DFT results

MgIn2SnO6 [P-3m1] by r2SCAN+D3(BJ) (remark: without LO-TO splitting) → highest Γ-point phonon frequency 697 1/cm
Ti2Co [I4/mmm], at 8 GPa by PET-OMat-S (machine-learned potential) (remark: without LO-TO splitting) → highest Γ-point phonon frequency 356 1/cm
Sc2Zr2CoNiZn2 [I4mm] by PET-OMat-S (machine-learned potential) (remark: without LO-TO splitting) → highest Γ-point phonon frequency 242 1/cm
monoclinic CaOBr [C2/m] by PET-MAD-S 1.6 (machine-learned potential) (remark: without LO-TO splitting) → highest Γ-point phonon frequency 829 1/cm
orthorhombic Fr₂CuAgO₄ [Amm2], +3% strain along [100], no Poisson relaxation by HSE06 (remark: without LO-TO splitting) → highest Γ-point phonon frequency 632 1/cm
cubic Sr₃AsBr₃ [Pm-3m] by r²SCAN (remark: without LO-TO splitting) → highest Γ-point phonon frequency 150 1/cm
In3NSb2 [I-4m2] by HSE06 (remark: without LO-TO splitting) → highest Γ-point phonon frequency 342 1/cm
triclinic SnGe₇Si₄ [P1], under biaxial strain of +0.8% in the (001) plane by PBEsol (remark: without LO-TO splitting) → highest Γ-point phonon frequency 452 1/cm
FeP2 [I4/mcm] by r²SCAN (remark: without LO-TO splitting) → highest Γ-point phonon frequency 403 1/cm
tetragonal Ga₄PAs₂Sb [I-4], -3% strain applied along the [110] axis by r²SCAN (remark: without LO-TO splitting) → highest Γ-point phonon frequency 351 1/cm
Ta2Li [P21/m], at 20 GPa by r²SCAN (remark: without LO-TO splitting) → highest Γ-point phonon frequency 553 1/cm
monoclinic Mo₃S₃Se₂Te [Cm] by rVV10 (remark: without LO-TO splitting) → highest Γ-point phonon frequency 399 1/cm
monoclinic Cu₄Hg₂SiGeS₈ [Pm], +1% strain applied along the [100] axis by HSE06 (remark: without LO-TO splitting) → highest Γ-point phonon frequency 514 1/cm
double perovskite LiLa₂NbO₆, under +3% shear between [001] and [010] by PBEsol (remark: without LO-TO splitting) → highest Γ-point phonon frequency 706 1/cm
trigonal Ag₃InAl₆ [P-3m1] by SevenNet-l3i5 (machine-learned potential) (remark: doubtful: it relaxed to a cell whose proportions differ from the given one's by over 8%; without LO-TO splitting) → highest Γ-point phonon frequency 289 1/cm
tetragonal V₄GaGe [P4/mmm], under biaxial strain of -1% in the (001) plane by HSE06 (remark: without LO-TO splitting) → highest Γ-point phonon frequency 365 1/cm
orthorhombic Ti₂Co₂Al [Immm] by PBEsol (remark: without LO-TO splitting) → highest Γ-point phonon frequency 402 1/cm
Cd4SSe3 [Pmn21], at 3 GPa by Stillinger-Weber (force field) (remark: without LO-TO splitting) → highest Γ-point phonon frequency 363 1/cm
tetragonal TiNiCo₅ [P4/mmm], lattice parameters set to TiNiPt₅ values by PET-OMat-S (machine-learned potential) (remark: without LO-TO splitting) → highest Γ-point phonon frequency 153 1/cm
Sn2Si3C3 [Pm] by PBEsol (remark: without LO-TO splitting) → highest Γ-point phonon frequency 1022 1/cm
BaSnF6 [R-3m], -2% uniaxial strain along [11-20] by PBEsol (remark: without LO-TO splitting) → highest Γ-point phonon frequency 568 1/cm
orthorhombic Al₃PAs₂ [Imm2], under biaxial strain of -3% in the (001) plane by r²SCAN (remark: without LO-TO splitting) → highest Γ-point phonon frequency 439 1/cm
orthorhombic ordered LuP₀.₇₅Sb₀.₂₅ [Cmmm] by r²SCAN (remark: without LO-TO splitting) → highest Γ-point phonon frequency 309 1/cm
tetragonal MoPt₃ [I4/mmm] by HSE06 (remark: without LO-TO splitting) → highest Γ-point phonon frequency 190 1/cm